DFT results

We ran DFT-LDA on BaLaTi₂O₆ (space group P4/mmm, tetragonal) and found that its average DOS within approximately ±0.2 eV of the Fermi level is 0.265 states/eV per atom.

We ran SevenNet-l3i5 (machine-learned potential) on manganese germanium nitride (space group P6₃/mmc, hexagonal) and found that its G_VRH is 50.67 GPa, its Young's modulus E in the Hill approximation is 131.8 GPa, its C11 is 136.2 GPa, its C12 is 71.01 GPa, its C13 is 90.38 GPa and its C33 is 281.3 GPa.

We ran SOGGA on NbCrN (space group P4/nmm, tetragonal) (+0.8% biaxial strain in the (100) plane) and found that its average DOS within approximately ±0.2 eV of the Fermi level is 0.372 states/eV per atom, its E_strain is 2.249 meV atom⁻¹ and its half-trace of the in-plane stress tensor (compression negative) is 4.346 GPa.

We ran r2SCAN meta-GGA on Nb₂RuAg₃ (space group P6₃/mmc, hexagonal) and found that its average DOS within approximately ±0.4 eV of the Fermi level is 0.993 states/eV per atom, its G_VRH is 41.58 GPa, its Young's modulus E in the Hill approximation is 115.0 GPa, its C11 is 252.0 GPa, its C12 is 191.7 GPa and its C13 is 96.27 GPa.

When Pb₂Hg₄SSe₅ (space group P3m1, trigonal) is calculated with HSE06 hybrid DFT (remark: doubtful), the harmonic average of the effective mass of holes over crystal directions is 1.056 m₀.

When SnSb₄Se₇ (space group P-3m1, trigonal) is calculated with r2SCAN+rVV10, the average volume per atom is 27.1 A^3/atom.

We ran HSE06 hybrid DFT on Rb₂AgAuH₆ (space group I4/mmm, tetragonal) and found that its computed E_g is 2.42 eV.

We ran PBEsol+D3(BJ) on AuHg₂AlSe₄ (space group I-42m, tetragonal) (remark: doubtful: it includes the strain energy of another functional's geometry) and found that its formation energy is -0.25 eV/atom.

When TaRu₃ (space group Pm-3m, cubic) is calculated with RPA@r2SCAN, the formation energy is -0.20 eV/atom.

We ran HSE06 hybrid DFT on a two-dimensional structure of CoCrS₂Br₂ (+2% uniaxial strain along a shortest lattice vector, other dimensions held) and found that its computed E_g is 1.40 eV.

When MoRu₆Co (space group Cmm2, orthorhombic) (+1.6% uniaxial strain along [010]) is calculated with r2SCAN meta-GGA, the average volume per atom is 13.5 A^3/atom.

When Cs₃K₂AgSb₂ (space group R-3m, rhombohedral) (-3.6% biaxial strain in the (10-10) plane) is calculated with DFT (PBEsol), the harmonic average of the effective mass of holes over crystal directions is 0.930 m₀, the E_strain is 12.47 meV atom⁻¹ and the half-trace of the in-plane stress tensor (compression negative) is -1.446 GPa.